Computed values

Q: What does HSE06 give for an As dangling-bond centre with one As, one Ga and one In neighbour near the interface of Al2O3 and As-terminated In0.5Ga0.5As(001) (1.4 Å into the In0.5Ga0.5As from interface 2, the lower As-terminated (001) face of In0.5Ga0.5As against Al2O3, total charge 0, reaction: among the atoms of As• + H2O, a step that breaks O-H and forms As-H) (remark: one path at one site in one model; a more direct path may be much lower; not checked against measurements)?
A: The reverse barrier is 0.32 eV.

Q: What does r2SCAN+rVV10 give for H2O2 adsorbed on Si(111), with one CH3 on each top Si atom (coverage 0.87 per nm², reacted: split into OH2 (unbound) and O (on Si), 1 O-O and 1 O-H bonds opened and 1 O-H bond formed) (remark: not checked against measurements; other products may be lower)?
A: The reactive adsorption energy from the gas (negative if exothermic) is -4.47 eV.

Task: estimate the PW6B95-D3(BJ)//ωB97X-D3(BJ) result for the gas-phase reaction WCl5 + CH3OH → W(CH3O)Cl4 + HCl (remark: the same calculation in ωB97M-V missed its lab check on activation energies; strong spin-orbit coupling is left out).
Answer: activation enthalpy at 298 K (from separated reactants, doublet path) -7.9 kJ/mol

Task: estimate the LDA result for wurtzite AlN with 16.7% Be and 16.7% Si on the cation sublattice (zero stress, single Al32Be8Si8N48 SQS, monodomain state) (remark: not checked against measurements).
Answer: piezoelectric constant e33 1.48 C/m², piezoelectric constant e31 -0.50 C/m², piezoelectric constant e15 -0.27 C/m² and piezoelectric constant e31,f of a clamped film -0.93 C/m²

Task: estimate the PBEsol on HSE06 geometries result for the (Zn_Ga–Zn_Ga) defect complex in InGaZnO4 [P2/m, No. 10] (Ga and Zn ordered in rows, charge -1, spin 1/2, about Cs symmetry, nucleus: O with 1 Ga at 1.88 Å and 2 Zn at 1.94 to 1.97 Å, 2.81 Å from the atom with the most spin, mean of 2 alike).
Answer: isotropic ¹⁷O hyperfine coupling a 0.88 MHz, axial ¹⁷O hyperfine coupling b (A∥ = a + 2b) -6.15 MHz, quadrupole coupling eQVzz/h of ¹⁷O 4.13 MHz and net spin on the atom (in its Voronoi cell) 0.036 electrons

Task: estimate the optB88-vdW//rev-vdW-DF2 result for the CCHCH(O)CHC adsorbate on Ir(111) (remark: the same calculation in rev-vdW-DF2 missed its lab check).
Answer: formation energy (against CH4(g), H2O(g) and H2(g)) 5.64 eV

Q: What does ωB97M-V//ωB97X-D3(BJ) give for gaseous BHI (name: hydridoiodoboron)?
A: The B 2p share of the orbital emptied by vertical ionization is 48 %, the I 5p share of the orbital emptied by vertical ionization is 23 %, the B 2s share of the orbital emptied by vertical ionization is 17 %, the share of the orbital emptied by vertical ionization that lies outside the free atoms' occupied shells is 9 % and the root-mean-square radius of the orbital emptied by vertical ionization is 1.7 Å.

Q: What does rev-vdW-DF2 give for Be substituting for B in free-standing single-layer h-BN (remark: such values missed their lab check)?
A: The transition level above valence band (0/-1) is 1.02 eV and the transition level relative to the vacuum level (0/-1) is -4.96 eV.

Q: What does LAK + Landauer transport give for Al_Ni at the asymmetric Σ75 (3 -4 0)/(2 -11 10) GB (θ = 52.2°) in CsCl-structured NiAl (antisites at 3.25 at./nm² in the lowest-energy distribution found) (remark: the same calculation in r2SCAN missed its lab check on pure metals' clean boundaries; includes any change in the boundary's own structure; may not be converged)?
A: The specific resistance added to the clean boundary's is 0.045 fΩ m².

Task: estimate the RPBE//r2SCAN+rVV10 result for the etch step *Al + *NH2 + HF(g) + NH3(g) → *Al-F + NH3(g) + NH3(g) (HF turning NH2 into NH3, with NH3 as the proton's relay) on AlN(0001), with NH2 on three in four of the top Al atoms and NH3 on the rest (1.00 nm² cell) (remark: not checked against measurements; the polar slab has an unscreened field).
Answer: activation barrier (from the adsorbed state) 1.93 eV, transition-state energy (relative to the separated reactants) 1.38 eV and reverse barrier (from an intermediate) 0.44 eV

Q: What does PBEsol give for Be-substituted rocksalt MgO (1 Be_Mg per 16-f.u. cell) (R3m phase, (001) film, biaxial strain of 0%, a ≤ b in pseudocubic notation) (remark: not checked against measurements)?
A: The lattice constant a is 4.197 Å, the lattice constant b is 4.197 Å, the lattice constant c is 4.197 Å, the volume per formula unit is 18.48 Å³ and the largest deviation of a cell angle from 90° is 0.2 degrees.

Q: What does transition-state theory on rev-vdW-DF2//r2SCAN+rVV10 give for the reaction O-H* + SiMe3(NMe2) → O-SiMe3* + HNMe2 (SiMe3(NMe2) = (dimethylamino)trimethylsilane) on amorphous SiO2 with 4.1 OH per nm² (1.45 nm² cell, gas at 10 Pa) (remark: this method missed its lab check on sticking probabilities; one patch of a glass that a learned potential made; the saddle may be that of another motion; the slab has a lower form)?
A: The Arrhenius activation energy of the reaction from the adsorbed state (250 °C) is 0.71 eV, the log10 of the rate constant of the reaction from the adsorbed state in s⁻¹ (250 °C) is 4.5, the log10 of the reverse rate constant in s⁻¹ (250 °C) is 0.8 and the log10 of the reaction probability per collision (250 °C) is -4.5.

Task: estimate the r2SCAN ΔSCF on r2SCAN+rVV10 geometries result for an O atom (in C6MoO6; bonded to C; 2.2 Å above the adsorbate-free surface's top heavy atom; one of 4 alike) of reacted Mo(CO)6 (turned into C6H2MoNO6 (with NH2 from the slab, on Si)) on amorphous Si3N4 with NH2 and NH surface densities of 4.3 and 4.3 nm⁻², respectively (at a coverage of 0.86/nm²) (remark: not checked against measurements; one small patch, and a learned potential made the glass; the surface is metastable, as it has a lower form; other products may be lower).
Answer: core-level O 1s binding-energy shift (relative to O bonded to C in gaseous hexacarbonylmolybdenum) -2.51 eV, initial-state part of the O 1s shift (relative to O bonded to C in gaseous hexacarbonylmolybdenum) -1.56 eV and final-state (screening) part of the O 1s shift (relative to O bonded to C in gaseous hexacarbonylmolybdenum) -0.95 eV

Q: What does HSE06 (relaxed in HSE06) give for the chlorine-on-oxygen substitutional defect in amorphous indium-gallium-zinc oxide (In:Ga:Zn molar ratio of 5:1:6) (on O site, pre-defect bond distances to Ga/In/In = 1.84/2.06/2.16 Å, E_C − E_F = 0, w.r.t. ½Cl2 and ½O2) (remark: a learned potential made the glass; not checked against measurements; one site in one model; the ion has left its site, so it's more like an interstitial near a neutral vacancy)?
A: The formation energy (charge -1) is 3.06 eV.

Task: estimate the r2SCAN ΔSCF on r2SCAN+rVV10 geometries result for an Al atom (bonded to 3 N) of gaseous tris(diethylamido)aluminium (Al(NEt2)3) (isolated molecule) (remark: its lab check passed, but lacked some of these elements; its calibration, in a metal, may not carry over).
Answer: core-level Al 2p3/2 binding energy (from the vacuum level, calibrated to one measured line) 78.49 eV

Task: estimate the RPBE result for Ni5Ga3 [Cmmm] (with the a axis shorter than b) (remark: not checked against measurements).
Answer: ballistic conductance per area (across the (001) plane) 0.566 ×10¹⁵ S/m², ballistic conductance per area (across the (100) plane) 0.618 ×10¹⁵ S/m², ballistic conductance per area (across the (010) plane) 0.481 ×10¹⁵ S/m², ballistic conductance per area (across the (110) plane) 0.556 ×10¹⁵ S/m², ballistic conductance per area (across the (101) plane) 0.572 ×10¹⁵ S/m² and ballistic conductance per area (across the (011) plane) 0.561 ×10¹⁵ S/m²